DFT results

We ran GGA-PBEsol on cubic RbH [Fm-3m, No. 225] (using the CsH cell parameters) and found that its mean nearest-neighbour (NN) spacing is 3.123 Å and its mean Rb-site bond distance (CN = 6) is 3.123 Å. We ran revPBE on rocksalt SrSe (-2.4% [110] uniaxial strain) (remark: doubtful) and found that its electron band mass is 0.41 m₀. We ran PET-OMAD-S (machine-learned potential) on tetragonal HfSiSe [P4/nmm, No. 129] and found that its formation energy per atom is -1.09 eV per atom. We ran GGA-PBEsol on fcc Ir (strained +5.4% in shear between [001] and [110]) and found that its total EPC strength λ is 0.440 and its average distance an electron travels between collisions at room temperature is 8.244 nm. Measurements on unstrained Ir (Fm-3m) find an electron–phonon coupling constant of 0.34 (by McMillan's formula). We ran r²SCAN+D4 on InGa2PBi2 [I-4m2] and found that its density of states within about 0.2 eV of the Fermi energy is 0.075 states/eV per atom. When tetragonal MgZn2O3 [I4/mmm, No. 139] (-2.25% [001] uniaxial strain) is calculated with PET-OMat-S (machine-learned potential), the strain energy per atom is 2.480 meV per atom and the uniaxial normal stress (compression negative) is -3.568 GPa. We ran EAM (force field) on tetragonal W7Ta [P-4m2, No. 115] and found that its shear modulus (VRH average) is 125.2 GPa, its polycrystalline Young's modulus (Hill) is 323.5 GPa, its second-order elastic constant C11 is 484.8 GPa, its second-order elastic constant C12 is 138.8 GPa, its second-order elastic constant C13 is 143.1 GPa and its second-order elastic constant C33 is 510.3 GPa. We ran GGA-PBEsol on trigonal CSi3 [P3m1, No. 156] (remark: without LO-TO splitting) and found that its highest phonon wavenumber at q = 0 (without LO–TO splitting) is 766 cm^-1. We ran vdW-DF-cx on Cu [Fm-3m] (-2.4% biaxial strain in the (001) plane) and found that its theoretical band gap E_g is 0.00 eV. As measured, unstrained Cu (Fm-3m) has a band gap of 0 eV (a metal, no gap). When tetragonal Ga2AlP2N [I-4m2, No. 119] is calculated with PET-OMat-S (machine-learned potential), the formation energy per atom is -0.34 eV per atom. We ran PET-OMat-S (machine-learned potential) on BaAg2As2 [I4/mmm] (on the lattice of BaPd2As2) and found that its frequency of the lowest Γ-point optical mode (negative values denote imaginary frequencies) is -44.63 cm^-1. When trigonal GaB2P3 [P3m1, No. 156] is calculated with GGA-PBEsol, the frequency of the lowest Γ-point optical mode (negative values denote imaginary frequencies) is 103.2 cm^-1.